Calculated properties

wurtzite AlN (P63mc), As on Al's site, charge +1, spin 1/2, about Cs symmetry, nucleus: Al with 4 N at 1.88 to 1.90 Å, 8.01 Å from the atom with the most spin, mean of 2 alike | r²SCAN on HSE06 geometries (remark: this charge is never the stable one) | quadrupole coupling constant C_Q(²⁷Al): 1.73 MHz | Voronoi spin population of the atom: 0.002 electrons
α-Al2O3 (R-3c, rhombohedral), defect pair of a Ga dopant on an Al site and an O interstitial, charge +1, spin 1/2, about C1 symmetry, nucleus: Al with 6 O at 1.76 to 1.96 Å, 1.77 Å from the atom with the most spin | r²SCAN on HSE06 geometries | quadrupole coupling constant C_Q(²⁷Al): -11.2 MHz | Voronoi spin population of the atom: -0.003 electrons
α-quartz GeO2, defect pair of an Al dopant on a Ge site and a N dopant on an O site, charge 0, spin 1, about C1 symmetry, nucleus: Al with 3 O at 1.70 to 1.71 Å and 1 N at 1.97 Å, part of the defect, 1.97 Å from the atom with the most spin | DD-PBE0 on HSE06 geometries | quadrupole coupling constant C_Q(²⁷Al): 17.8 MHz | Voronoi spin population of the atom: -0.002 electrons
A-La2O3, defect pair of an Al dopant on a La site and an O vacancy defect, charge +1, spin 1/2, on the O site with 6 La at a mean 2.73 Å, about Cs symmetry, nucleus: Al with 4 O at 1.80 to 1.81 Å, part of the defect, 6.01 Å from the atom with the most spin | DD-PBE0 on HSE06 geometries | quadrupole coupling constant C_Q(²⁷Al): 8.22 MHz | Voronoi spin population of the atom: 0.006 electrons
monoclinic HfO2 (P21/c, monoclinic), defect pair of an Al dopant on a Hf site and an Al dopant on a Hf site, charge -1, spin 1/2, about C1 symmetry, nucleus: Al with 6 O at 1.87 to 2.03 Å, part of the defect, 1.92 Å from the atom with the most spin | r²SCAN on HSE06 geometries (remark: this charge is never the stable one) | quadrupole coupling constant C_Q(²⁷Al): 3.36 MHz | Voronoi spin population of the atom: -0.007 electrons
ordered Hf0.5Zr0.5O2 (Pc, monoclinic), defect pair of an Al dopant on a Hf site and a W dopant on a Hf site, polar orthorhombic phase, Hf and Zr in alternate (001) planes, charge -2, spin 3/2, about C1 symmetry, nucleus: Al with 6 O at 1.87 to 2.12 Å, part of the defect, 3.71 Å from the atom with the most spin | HSE06 | quadrupole coupling constant C_Q(²⁷Al): -7.23 MHz | quadrupolar asymmetry parameter η_Q: 0.47 | Voronoi spin population of the atom: 0.002 electrons | integrated s spin density inside the atomic PAW sphere: 0.001 electrons | spin-up minus spin-down p occupation in the atom's PAW sphere: 0.001 electrons